Computed values

Task: estimate the r2SCANh result for Th2SiGeO8 in I-4m2 (remark: doubtful: it includes the strain energy of another functional's geometry).
Answer: ΔE_mix vs. I41/amd ThSiO4 and I41/amd ThGeO4 4.874 meV per atom